First-principles data

formula  space group  system  functional  mean outward relaxation of the nearest neighbours around the defect [Å]  maximum displacement of a host atom from its unrelaxed position [Å]
TaNbAsP  Pc  neutral P vacancy (next to 4 Nb and 2 Ta), 32-atom cell  DFT (r2SCAN)  0.047  0.066